{"compound": "Zn13VO14", "space_group": "P3", "system": "(12-30) surface", "method": "r2SCAN", "r2SCAN energy change on adsorption of NH3 without dissociation [eV]": -1.36}
{"compound": "La5NSe4", "space_group": "C2/m", "system": "(10-1) face", "method": "r2SCAN", "r2SCAN energy change on adsorption of NH3 without dissociation [eV]": -0.77}
{"compound": "ThAs2", "space_group": "Pnma", "system": "(210) face", "method": "r2SCAN", "r2SCAN energy change on adsorption of NH3 without dissociation [eV]": -1.10}
{"compound": "Ca2UN3", "space_group": "C2/m", "system": "(131) face", "method": "r2SCAN", "r2SCAN energy change on adsorption of NH3 without dissociation [eV]": -0.60}
{"compound": "Ba6ZnSnO2", "space_group": "Pmma", "system": "(010) face", "method": "r2SCAN", "r2SCAN energy change on adsorption of NH3 without dissociation [eV]": -0.55}
{"compound": "CrB-type ScSi", "system": "(010) face", "method": "r2SCAN", "r2SCAN energy change on adsorption of NH3 without dissociation [eV]": -0.91}
{"compound": "UZr3C4", "space_group": "I4_132", "system": "(100) face", "method": "r2SCAN", "r2SCAN energy change on adsorption of NH3 without dissociation [eV]": -0.83}
{"compound": "Ca2CuO3", "space_group": "Immm", "system": "(001) face", "method": "r2SCAN", "r2SCAN energy change on adsorption of NH3 without dissociation [eV]": -0.60}
{"compound": "LaCo2AsN", "space_group": "Cmcm", "system": "(112) face", "method": "r2SCAN", "r2SCAN energy change on adsorption of NH3 without dissociation [eV]": -0.82}
{"compound": "C15b LuMgNi4", "system": "(111) face", "method": "r2SCAN", "r2SCAN energy change on adsorption of NH3 without dissociation [eV]": -1.10}
{"compound": "Nd2YTaN4", "space_group": "C2/c", "system": "(20-1) face", "method": "r2SCAN", "r2SCAN energy change on adsorption of NH3 without dissociation [eV]": -0.71}
{"compound": "CaHfN2", "space_group": "R-3m", "system": "(10-14) face", "method": "r2SCAN", "r2SCAN energy change on adsorption of NH3 without dissociation [eV]": -0.60}
{"compound": "Nd2TbTaN4", "space_group": "C2/c", "system": "(20-1) face", "method": "r2SCAN", "r2SCAN energy change on adsorption of NH3 without dissociation [eV]": -0.70}
{"compound": "La2Th3CN4", "space_group": "R-3m", "system": "(10-110) surface", "method": "r2SCAN", "r2SCAN energy change on adsorption of NH3 without dissociation [eV]": -0.61}
{"compound": "Sc5As3Se2", "space_group": "P-3m1", "system": "(10-12) surface", "method": "r2SCAN", "r2SCAN energy change on adsorption of NH3 without dissociation [eV]": -1.19}
{"compound": "La3Ni13B2", "space_group": "P6/mmm", "system": "(0001) face", "method": "r2SCAN", "r2SCAN energy change on adsorption of NH3 without dissociation [eV]": -0.67}